Calculated properties

Compound  Space group  System  Functional  Result
iridium  Fm-3m  substitutional Si (Ir site) at the 1/2⟨110⟩ dislocation of edge character, dislocation with b = 1/2⟨110⟩ lying along ⟨112⟩ in the (111) slip plane, defect–image distance 9.4 Å along the line  DFT (PBEsol)  d_NN(Si) at the dislocation core 2.46 Å; Löwdin charge on Si at the dislocation core -0.23 e; lowest-energy site to core center distance 2.9 Å; excess Voronoi volume of the lowest-energy site, evaluated in the undecorated dislocation core -1.8 %
elemental ruthenium  P63/mmc  Si substituting for Ru at the basal ⟨a⟩ edge dislocation, Burgers vector b = 1/3⟨11-20⟩, dislocation line ∥ ⟨1-100⟩, glide plane (0001), defect spacing along the line 9.3 Å  DFT (PBEsol)  shortest interatomic distance to Si in the bulk crystal 2.63 Å; Lowdin charge of Si, bulk -0.25 e